Calculated properties

[rSCAN] SiCO4 (P21): electron band mass = 0.55 mₑ
[revPBE+D3] SnSTe (P3m1, #156), +3% axial strain in the [0001] direction: theoretical band gap E_g = 0.00 eV
[AM05] strontium gallium tantalate (I4/m, #87): theoretical smallest valence-to-conduction band gap at the same k-point = 4.130 eV
[PBEsol] iron monotelluride (Cmcm, #63): density ρ = 9.110 g cm⁻³, avg. NN distance r_NN = 2.573 Å, unit-cell parameter b = 6.649 Å, average distance from the Fe site to its 8 nearest neighbors = 2.588 Å; vs experiment: FeTe (tetragonal, P4/nmm): density = 6.8 g/cm³ (298 K)